1. aqueous-phase breaking of the Ge-H bond of GeF3-H by the F⁻ ion, 3 extra explicit H2O, [etchant] = 1 M, associative pathway: DLPNO-CCSD(T)/CBS//B3LYP-D4 plus ωB97M-V/SMD solvation (remark: this method missed its lab check; no saddle was found, so a constrained structure stands in for it) Gibbs energy of the first transition state relative to the separated reactants (Ge-O forms and H transfer, 25 °C) 56.4 kJ/mol
2. the aqueous cleavage of the Si-F bond of Si(SiH3)3-F (a cluster model of silicon after a halogen's etch) by water, 3 further explicit waters, in pure water, associative path: LC-ωPBE-D3(BJ)/SMD//B3LYP-D4 (remark: this method missed its lab check; in ωB97M-V/SMD it lies below a neighboring minimum, so is no barrier from that side) Gibbs energy of the first transition state relative to the separated reactants (Si-O forms and 2 H transfers, 25 °C) 68.3 kJ/mol
3. OH⁻ attack on SiH3-F in water leading to Si–F cleavage, 3 extra explicit H2O, [etchant] = 1 M, associative pathway: PBE0-D3(BJ)/SMD//B3LYP-D4 (remark: this method missed its lab check; no saddle was found, so a constrained structure stands in for it; in ωB97M-V/SMD it lies below a neighboring minimum, so is no barrier from that side) Gibbs energy of the first transition state relative to the separated reactants (Si-O forms and H transfer, 25 °C) 29.6 kJ/mol
4. H2SO4-facilitated splitting of the Si–N linkage of Si(OH)3-NHSiH3 (a molecular model of silicon nitride) by water in aqueous media, explicit solvation by 3 extra waters, 1 molar etchant in preassociated form, associative channel: ωB97M-V/SMD//B3LYP-D4 (remark: this method missed its lab check; in ωB97M-V/SMD it lies below a neighboring minimum, so is no barrier from that side) Gibbs energy of the first transition state relative to the separated reactants (Si-O forms, 25 °C) 19.6 kJ/mol